Simulation summary

According to r2SCAN+rVV10, SbI2Cl (#2) has a theoretical density of 4.40 g cm⁻³, a ΔE vs. competing phases of 34 meV per atom and a cohesive energy of 2.33 eV per atom.
At the r2SCAN+rVV10 level, ZnSn2SiO5 (#2) shows a theoretical density of 4.68 g cm⁻³, a ΔE vs. competing phases of 125 meV per atom and a cohesive energy of 5.00 eV per atom.
According to r²SCAN, W2Re10C7 (R-3m) has a theoretical density of 17.94 g cm⁻³, a ΔE vs. competing phases of 29 meV per atom, a cohesive energy of 7.69 eV per atom and a N(EF) of 0.21 per eV per atom.
According to r²SCAN, YNb3C3 (#12) has a theoretical density of 6.84 g cm⁻³, a ΔE vs. competing phases of 32 meV per atom, a cohesive energy of 7.22 eV per atom and a N(EF) of 0.34 per eV per atom.
According to GGA-PBEsol, NbNiC (#129) has a theoretical density of 8.12 g cm⁻³, a ΔE vs. competing phases of 47 meV per atom and a N(EF) of 0.67 per eV per atom.
At the HSEsol level, Na4Li7Cu3SnTe9 (#20) shows a theoretical density of 4.56 g cm⁻³ and a ΔE vs. competing phases of 46 meV per atom.
At the r2SCAN+U level, CrNbVO6 (P-421m) shows a theoretical density of 5.12 g cm⁻³ and a ΔE vs. competing phases of 12 meV per atom.
According to r²SCAN, Sc4MgSi2 (#2) has a theoretical density of 3.00 g cm⁻³, a ΔE vs. competing phases of 28 meV per atom, a cohesive energy of 4.48 eV per atom and a N(EF) of 0.61 per eV per atom.
According to r2SCAN+U, CuMgCoO3 (P21/m) has a theoretical density of 5.55 g cm⁻³ and a ΔE vs. competing phases of 45 meV per atom.
According to r2SCAN+rVV10, Cs3Sb2Br6Cl3 (#164) has a theoretical density of 4.19 g cm⁻³, a ΔE vs. competing phases of -3 meV per atom and a cohesive energy of 2.96 eV per atom.
According to r2SCAN+rVV10, FeTa2Te6 (#2) has a theoretical density of 7.69 g cm⁻³, a ΔE vs. competing phases of 57 meV per atom, a cohesive energy of 4.34 eV per atom and a N(EF) of 0.36 per eV per atom.
At the r²SCAN level, L12 Fe3Pt (Pm-3m) shows a theoretical density of 11.46 g cm⁻³, a ΔE vs. competing phases of 52 meV per atom, a cohesive energy of 5.07 eV per atom and a N(EF) of 0.93 per eV per atom.